Calculated properties

- gaseous ZrF2(NMe2)2, name: bis(dimethylamido)difluorozirconium: binary-encounter-Bethe (BEB) theory on Hartree-Fock orbitals with an ωB97M-V threshold (remark: not checked against measurements; Hartree-Fock's electronic state may differ from DFT's) electron-impact total ionization cross section (TICS) at 10 eV 0.291 Å², electron-impact total ionization cross section (TICS) at 12 eV 0.875 Å², electron-impact total ionization cross section (TICS) at 15 eV 2.02 Å², electron-impact total ionization cross section (TICS) at 20 eV 5.64 Å², electron-impact total ionization cross section (TICS) at 30 eV 12.0 Å², electron-impact total ionization cross section (TICS) at 50 eV 17.9 Å²
- gaseous AsH2(NEt2), name: (diethylamino)arsine: binary-encounter-Bethe (BEB) theory on Hartree-Fock orbitals with an ωB97M-V threshold (remark: not checked against measurements) electron-impact total ionization cross section (TICS) at 10 eV 0.343 Å², electron-impact total ionization cross section (TICS) at 12 eV 1.05 Å², electron-impact total ionization cross section (TICS) at 15 eV 2.65 Å², electron-impact total ionization cross section (TICS) at 20 eV 6.46 Å², electron-impact total ionization cross section (TICS) at 30 eV 12.1 Å², electron-impact total ionization cross section (TICS) at 50 eV 16.7 Å²
- gaseous CH2BrI, name: bromoiodomethane: binary-encounter-Bethe (BEB) theory on Hartree-Fock orbitals with an ωB97M-V threshold (remark: not checked against measurements) electron-impact total ionization cross section (TICS) at 10 eV 0.0902 Å², electron-impact total ionization cross section (TICS) at 12 eV 1.03 Å², electron-impact total ionization cross section (TICS) at 15 eV 2.96 Å², electron-impact total ionization cross section (TICS) at 20 eV 5.87 Å², electron-impact total ionization cross section (TICS) at 30 eV 9.32 Å², electron-impact total ionization cross section (TICS) at 50 eV 11.6 Å²
- gaseous SiI2, name: diiodosilylene: binary-encounter-Bethe (BEB) theory on Hartree-Fock orbitals with an ωB97M-V threshold (remark: not checked against measurements) electron-impact total ionization cross section (TICS) at 10 eV 0.308 Å², electron-impact total ionization cross section (TICS) at 12 eV 1.73 Å², electron-impact total ionization cross section (TICS) at 15 eV 4.63 Å², electron-impact total ionization cross section (TICS) at 20 eV 8.32 Å², electron-impact total ionization cross section (TICS) at 30 eV 12.2 Å², electron-impact total ionization cross section (TICS) at 50 eV 14.1 Å²
- gaseous AlHCl, name: chlorohydridoaluminium: binary-encounter-Bethe (BEB) theory on Hartree-Fock orbitals with an ωB97M-V threshold (remark: not checked against measurements) electron-impact total ionization cross section (TICS) at 10 eV 0.334 Å², electron-impact total ionization cross section (TICS) at 12 eV 0.666 Å², electron-impact total ionization cross section (TICS) at 15 eV 1.68 Å², electron-impact total ionization cross section (TICS) at 20 eV 3.57 Å², electron-impact total ionization cross section (TICS) at 30 eV 5.69 Å², electron-impact total ionization cross section (TICS) at 50 eV 6.96 Å²
- gaseous SnMe3(NHMe), name: trimethyl(methylamido)tin: binary-encounter-Bethe (BEB) theory on Hartree-Fock orbitals with an ωB97M-V threshold (remark: not checked against measurements) electron-impact total ionization cross section (TICS) at 10 eV 0.359 Å², electron-impact total ionization cross section (TICS) at 12 eV 1.02 Å², electron-impact total ionization cross section (TICS) at 15 eV 2.54 Å², electron-impact total ionization cross section (TICS) at 20 eV 6.78 Å², electron-impact total ionization cross section (TICS) at 30 eV 12.7 Å², electron-impact total ionization cross section (TICS) at 50 eV 17.3 Å²
- gaseous Ga(vinyl), name: vinylgallium: binary-encounter-Bethe (BEB) theory on Hartree-Fock orbitals with an ωB97M-V threshold (remark: not checked against measurements) electron-impact total ionization cross section (TICS) at 10 eV 0.504 Å², electron-impact total ionization cross section (TICS) at 12 eV 1.26 Å², electron-impact total ionization cross section (TICS) at 15 eV 2.42 Å², electron-impact total ionization cross section (TICS) at 20 eV 4.24 Å², electron-impact total ionization cross section (TICS) at 30 eV 6.59 Å², electron-impact total ionization cross section (TICS) at 50 eV 8.32 Å²
- gaseous Ge(OMe)2, name: dimethoxogermanium: binary-encounter-Bethe (BEB) theory on Hartree-Fock orbitals with an ωB97M-V threshold (remark: not checked against measurements) electron-impact total ionization cross section (TICS) at 10 eV 0.0413 Å², electron-impact total ionization cross section (TICS) at 12 eV 0.370 Å², electron-impact total ionization cross section (TICS) at 15 eV 1.41 Å², electron-impact total ionization cross section (TICS) at 20 eV 3.67 Å², electron-impact total ionization cross section (TICS) at 30 eV 7.39 Å², electron-impact total ionization cross section (TICS) at 50 eV 10.7 Å²
- gaseous GeH(OH), name: hydrido(hydroxo)germanium: binary-encounter-Bethe (BEB) theory on Hartree-Fock orbitals with an ωB97M-V threshold (remark: not checked against measurements) electron-impact total ionization cross section (TICS) at 10 eV 0.147 Å², electron-impact total ionization cross section (TICS) at 12 eV 0.585 Å², electron-impact total ionization cross section (TICS) at 15 eV 1.27 Å², electron-impact total ionization cross section (TICS) at 20 eV 2.53 Å², electron-impact total ionization cross section (TICS) at 30 eV 4.26 Å², electron-impact total ionization cross section (TICS) at 50 eV 5.49 Å²
- gaseous VCl3(SMe), name: trichloro(methanethiolato)vanadium: binary-encounter-Bethe (BEB) theory on Hartree-Fock orbitals with an ωB97M-V threshold (remark: not checked against measurements; Hartree-Fock's electronic state may differ from DFT's) electron-impact total ionization cross section (TICS) at 10 eV 0.118 Å², electron-impact total ionization cross section (TICS) at 12 eV 0.424 Å², electron-impact total ionization cross section (TICS) at 15 eV 2.30 Å², electron-impact total ionization cross section (TICS) at 20 eV 6.51 Å², electron-impact total ionization cross section (TICS) at 30 eV 12.2 Å², electron-impact total ionization cross section (TICS) at 50 eV 17.0 Å²
- gaseous ZnH(OEt), name: ethoxohydridozinc: binary-encounter-Bethe (BEB) theory on Hartree-Fock orbitals with an ωB97M-V threshold (remark: not checked against measurements) electron-impact total ionization cross section (TICS) at 10 eV 0.0509 Å², electron-impact total ionization cross section (TICS) at 12 eV 0.321 Å², electron-impact total ionization cross section (TICS) at 15 eV 1.17 Å², electron-impact total ionization cross section (TICS) at 20 eV 3.16 Å², electron-impact total ionization cross section (TICS) at 30 eV 6.24 Å², electron-impact total ionization cross section (TICS) at 50 eV 9.06 Å²
- gaseous Ge(allyl)Cl3, name: (allyl)trichlorogermane: binary-encounter-Bethe (BEB) theory on Hartree-Fock orbitals with an ωB97M-V threshold (remark: not checked against measurements) electron-impact total ionization cross section (TICS) at 10 eV 0.0235 Å², electron-impact total ionization cross section (TICS) at 12 eV 0.329 Å², electron-impact total ionization cross section (TICS) at 15 eV 1.91 Å², electron-impact total ionization cross section (TICS) at 20 eV 6.22 Å², electron-impact total ionization cross section (TICS) at 30 eV 12.4 Å², electron-impact total ionization cross section (TICS) at 50 eV 17.5 Å²
- gaseous AsH2(tBu), name: (tert-butyl)arsine: binary-encounter-Bethe (BEB) theory on Hartree-Fock orbitals with an ωB97M-V threshold (remark: not checked against measurements) electron-impact total ionization cross section (TICS) at 10 eV 0.212 Å², electron-impact total ionization cross section (TICS) at 12 eV 0.747 Å², electron-impact total ionization cross section (TICS) at 15 eV 2.22 Å², electron-impact total ionization cross section (TICS) at 20 eV 5.70 Å², electron-impact total ionization cross section (TICS) at 30 eV 10.7 Å², electron-impact total ionization cross section (TICS) at 50 eV 14.6 Å²
- gaseous ZrCl2(NH2)2, name: diamidodichlorozirconium: binary-encounter-Bethe (BEB) theory on Hartree-Fock orbitals with an ωB97M-V threshold (remark: not checked against measurements; Hartree-Fock's electronic state may differ from DFT's) electron-impact total ionization cross section (TICS) at 10 eV 0.00809 Å², electron-impact total ionization cross section (TICS) at 12 eV 0.302 Å², electron-impact total ionization cross section (TICS) at 15 eV 1.96 Å², electron-impact total ionization cross section (TICS) at 20 eV 5.54 Å², electron-impact total ionization cross section (TICS) at 30 eV 10.3 Å², electron-impact total ionization cross section (TICS) at 50 eV 14.1 Å²
- gaseous NiS, name: nickel monosulfide: binary-encounter-Bethe (BEB) theory on Hartree-Fock orbitals with an ωB97M-V threshold (remark: not checked against measurements; Hartree-Fock's electronic state may differ from DFT's) electron-impact total ionization cross section (TICS) at 10 eV 0.198 Å², electron-impact total ionization cross section (TICS) at 12 eV 0.729 Å², electron-impact total ionization cross section (TICS) at 15 eV 1.88 Å², electron-impact total ionization cross section (TICS) at 20 eV 3.35 Å², electron-impact total ionization cross section (TICS) at 30 eV 5.15 Å², electron-impact total ionization cross section (TICS) at 50 eV 6.40 Å²
- gaseous Ru(C2H4)(CO)4, name: tetracarbonyl(ethylene)ruthenium: binary-encounter-Bethe (BEB) theory on Hartree-Fock orbitals with an ωB97M-V threshold (remark: not checked against measurements; Hartree-Fock's electronic state may differ from DFT's) electron-impact total ionization cross section (TICS) at 10 eV 0.338 Å², electron-impact total ionization cross section (TICS) at 12 eV 0.970 Å², electron-impact total ionization cross section (TICS) at 15 eV 2.38 Å², electron-impact total ionization cross section (TICS) at 20 eV 5.37 Å², electron-impact total ionization cross section (TICS) at 30 eV 11.6 Å², electron-impact total ionization cross section (TICS) at 50 eV 17.5 Å²